DFT results

rhombohedral TiWCN (R3m)
functional: PET-OMAD-S (machine-learned potential)
E_form: -0.82 eV atom⁻¹